compound  space group  case  functional  remark  net spin moment of the cell [μB]  largest spin moment on one atom [μB]
Ga4TeSe2S  P3m1  As substituting for S, 1 in 4  rev-vdW-DF2  doubtful  0.322  0.031